Calculated properties

rSCAN run on Ac2ZnSn in Fm-3m, +1% biaxial strain in the (001) plane, other dimensions held finished: average DOS within approximately ±0.2 eV of the Fermi level = 0.816 states/eV per atom, average vF = 3.954 10⁵ m/s
DFT (r2SCAN) run on Sn₂Si₂Ge₃C in Cm, (100) in-plane biaxial strain of +3% finished: average DOS within approximately ±0.2 eV of the Fermi level = 0.169 states/eV per atom
DFT (LDA) run on SnSi4CGe4 in Cm finished: average DOS within approximately ±0.2 eV of the Fermi level = 0.080 states/eV per atom
DFT (r2SCAN) run on BeAu2 in I4/mmm finished: average DOS within approximately ±0.2 eV of the Fermi level = 0.234 states/eV per atom, average vF = 11.64 10⁵ m/s
DFT (r2SCAN) run on PtNiAl2 in P4/mmm, +2.25% shear strain between [010] and [001] finished: average DOS within approximately ±0.2 eV of the Fermi level = 0.363 states/eV per atom, average vF = 7.919 10⁵ m/s, ΔE vs. the undeformed cell = 2.257 meV per atom, τ = 2.468 GPa
DFT (r2SCAN) run on W₂MoCrN₄ in P3̄m1 (remark: doubtful) finished: average DOS within approximately ±0.2 eV of the Fermi level = 0.421 states/eV per atom
DFT-PBE run on LiNbSe₃ in R3̄c (remark: doubtful) finished: average DOS within approximately ±0.2 eV of the Fermi level = 0.167 states/eV per atom
DFT (LDA) run on Ti₃Nb₂Ru₅ in P2/m, +1.6% axial strain in the [100] direction finished: average DOS within approximately ±0.2 eV of the Fermi level = 0.766 states/eV per atom